Computed values

[revPBE] hexagonal Ni2Si, at 10 GPa: calculated band gap = 0.00 eV; vs observed: Ni2Si (Pnma) at ambient pressure: band gap 0 eV (metallic, no gap)
[r2SCAN+rVV10] B2NP (P-6m2): lowest optical phonon at the zone centre (negative if imaginary) = -202.7 cm⁻¹
[GGA-PBE] ordered Ba0.5Sr0.5RuO3 (P4/mmm), +1% uniaxial strain along [110]: volume = 12.9 Å³/atom
[GGA-PBEsol] ordered Zn0.5Cd0.5Ga2O4 (F-43m), -4.5% biaxial strain in the (001) plane: energy relative to the unstrained cell = 27.64 meV/atom, mean in-plane stress, positive in tension = -9.066 GPa
[GGA-PBEsol] chalcopyrite AgAlTe2: density = 5.415 g/cm³, mean distance to the nearest neighbour = 2.662 Å, lattice constant a = 6.283 Å, lattice constant c = 12.12 Å, mean distance from the Ag site to its 4 nearest neighbours = 2.746 Å; vs observed: a = 6.309, c = 11.85 Å (chalcopyrite, 298 K)
[PET-OMAD-S (machine-learned potential)] gamma-TiAl (P4/mmm), at 6 GPa (remark: without LO-TO splitting): top optical phonon = 338 cm-1
[MACE-MPA-0 (machine-learned potential)] K2ReCl3Br3 (R3m): volume = 31.6 Å³/atom
[HSE06+D3(BJ)] β-CsPbI3: calculated band gap = 2.13 eV
[GGA-PBEsol] ScTaO4 (Cmc2_1), at 6 GPa: lattice constant a = 3.710 Å, lattice constant b = 15.13 Å, lattice constant c = 5.117 Å, density = 6.704 g/cm³, mean distance to the nearest neighbour = 1.939 Å
[GGA-PBEsol] ZrSe2, 2D slab: electron affinity = 5.20 eV
[PW91] Heusler MnCo2Sb: mean Fermi velocity = 5.861 10⁵ m/s, largest spin moment on one atom = 3.455 μB
[GGA-PBE] MgSiO3 (C2/m), +0.75% uniaxial strain along [010]: mean electron mass = 0.42 m_e
[GGA-PBEsol] beta-Ge3N4 (P6_3/m), +0.5% uniaxial strain along [1-100]: calculated band gap = 2.11 eV
[rigid-ion Morse (force field)] Ruddlesden–Popper Ba3Zr2O7: volume = 16.1 Å³/atom
[PET-OMAD-S+D3(BJ) (machine-learned potential)] ordered MoS0.5Se1.5 (P3m1): volume = 18.0 Å³/atom
[GGA-PBEsol] ordered Ge0.5Si0.5O2 (C2): mean electron mass = 0.76 m_e
[PET-OMat-S (machine-learned potential)] Au3Al2GaS6 (Cm): energy of formation = -0.40 eV/atom
[PET-OMat-S+D3(BJ) (machine-learned potential)] YAlGa2N4 (Pm): bulk modulus = 152 GPa
[DFT-LDA] Pb2CaI6 (P3m1), -0.75% biaxial strain in the (0001) plane: calculated band gap = 2.10 eV
[WC] ThCr2Si2-type LaCo2Si2 (I4/mmm): calculated band gap = 0.00 eV
[GGA-PBEsol] Cu2AgF3 (P-3m1): volume = 11.9 Å³/atom
[r²SCAN] cubic NaNbO3: lattice constant a = 3.946 Å, density = 4.428 g/cm³, mean distance to the nearest neighbour = 2.137 Å, shortest distance from Nb to another atom = 1.973 Å; vs observed: a = 3.93 Å (phase I, cubic, approximate, high-temperature phase); NaNbO3 (perovskite type): density 4.556 g/cm³ (X-ray cell volume)
[PET-OMAD-S (machine-learned potential)] Mg4IBr7 (Cm): bulk modulus = 28 GPa
[GGA-PBE] Fe3CoB4 (Pm), +2% uniaxial strain along [001]: calculated band gap = 0.00 eV